Simulation summary

PbCl₂F in I4/mmm, No. 139 by WC (remark: doubtful: it includes the strain energy of another functional's geometry) -> E_mix (ref. PbF₃ and PbCl₃, both Fm3̄m) -5.641 meV per atom